## CaPt3P [P4/nmm]
r2SCAN results
pressure derivative of the highest mode frequency: 4.8 cm-1/GPa
Grüneisen constant of the highest-frequency vibration: 1.57
minimum mode Grüneisen parameter for frequencies at or above 50 cm-1: -1.6
bulk modulus: 151 GPa

## Al$_9$Mn$_3$Si [P6$_3$/mmc]
r2SCAN results
pressure derivative of the highest mode frequency: 5.6 cm-1/GPa
Grüneisen constant of the highest-frequency vibration: 1.56
minimum mode Grüneisen parameter for frequencies at or above 50 cm-1: 0.91
bulk modulus: 116 GPa